Simulation summary

Q: What does DFT (PBEsol) give for a Cl atom occupying a C lattice site in Hf2CN (space group P-1) (1 in 8) (remark: doubtful: it includes the strain energy of another functional's geometry)?
A: The substitution energy is 2.36 eV.

Q: What does DFT (PBEsol) give for CuPt-ordered In0.5Al0.5P?
A: The lattice constant a is 4.009 Å and the lattice constant c is 19.66 Å.

Task: estimate the PBE+D3(BJ) result for a sheet of hafnium sulfide HfS3 (space group P21/m) (2 layers).
Answer: electron effective mass 0.43 m_e

Task: estimate the vdW-DF-C09 result for the yttrium scandium aluminum oxide Y2ScAlO6 (space group R-3).
Answer: hole mass (harmonic mean over directions) 0.940 m_e

Task: estimate the PET-MAD-S 1.6 (machine-learned potential) result for the (11-20) face of NbSbF (space group R3m) (4.6 Å film).
Answer: surface energy 0.62 J/m2

Q: What does DFT (r2SCAN) give for a neutral C-on-N antisite defect in Hf2Zr2C3N (space group R3m) (32-atom cell)?
A: The density of states within about 0.4 eV of the Fermi level is 0.135 states/eV per atom.

Q: What does DFT (PBEsol) give for TaMo2 (space group Fmmm)?
A: The formation energy is -0.09 eV/atom.

Q: What does DFT (PBEsol) give for the (101) face of Ir-Cu compound Ir2Cu (space group I4/mcm) (7.1 Å film)?
A: The mean distance to the nearest neighbour is 2.487 Å, the distance between the film's outermost nuclei is 6.373 Å and the shortest distance between two atoms is 2.430 Å.

In experiments on Ni3Fe (Pm-3m), a = 3.54 Å (L1_2).
Task: estimate the DFT (PBE) result for L12 Ni3Fe (space group Pm-3m).
Answer: lattice constant a 3.543 Å, density 8.659 g/cm³, mean distance to the nearest neighbour 2.505 Å and shortest distance between two atoms 2.505 Å

Task: estimate the DFT (PBEsol) result for an Ag atom occupying a Si lattice site in TiSiO4 (space group P321) (1 in 6).
Answer: substitution energy 12.35 eV

Q: What does DFT (r2SCAN) give for a sheet of Na2ReI4Br2 (remark: doubtful: it includes the strain energy of another functional's geometry)?
A: The energy of mixing from Na2ReI6 and Na2ReBr6 as such sheets is 1.362 meV/atom.

Q: What does DFT (PBE) give for BaMoAsPO8 (space group Cm)?
A: The magnetic moment is 0.17 μB/atom.